DFT results

r²SCAN+rVV10 gives ordered Hf0.5Zr0.5N (R-3m, no. 166) a net magnetization of 0.00 μB per atom.
r²SCAN+U gives Na3MoO4 (P2/c) (remark: the magnetic order is undecided) a net magnetization of 0.12 μB per atom.
r2SCAN meta-GGA predicts that W3Ti (Immm, no. 71) has a net magnetization of 0.00 μB per atom.
DFT-LDA gives Y4HfN5 (Immm) a net magnetization of 0.00 μB per atom.
HSE06 hybrid DFT predicts that GaZn2CuS4 (I-42m, no. 121) has a net magnetization of 0.00 μB per atom.
r2SCAN meta-GGA predicts that GaTi3O (Pm-3m, no. 221) has a net magnetization of 0.56 μB per atom.
r2SCAN meta-GGA gives FeHf3Si3 (C2/m, no. 12) a net magnetization of 0.00 μB per atom.
r²SCAN+U+rVV10 gives CuAgF3 (P21/c, no. 14) a net magnetization of 0.00 μB per atom.
r²SCAN+rVV10 gives SnMnCu2Te4 (I-42m, no. 121) a net magnetization of 0.00 μB per atom.
optB86b-vdW gives Cs2AgBiF6 (Fm-3m) a net magnetization of 0.00 μB per atom.
r²SCAN+rVV10 predicts that Sc2Ba3O6 (I4/mmm, no. 139) has a net magnetization of 0.00 μB per atom.
r2SCAN meta-GGA gives RhSr2C2 (P-3m1, no. 164) (remark: the magnetic order is undecided) a net magnetization of 0.03 μB per atom.
r²SCAN+rVV10 predicts that OsTh2Si2 (C2/m, no. 12) (remark: the magnetic order is undecided) has a net magnetization of 0.08 μB per atom.
r2SCAN meta-GGA predicts that NaHf3N4 (C2/m) has a net magnetization of 0.00 μB per atom.
r²SCAN+rVV10 gives In2Ga3As3S3 (Pmm2) a net magnetization of 0.00 μB per atom.
r2SCAN meta-GGA gives MgBa4 (I4/mmm, no. 139) (remark: the magnetic order is undecided) a net magnetization of 0.01 μB per atom.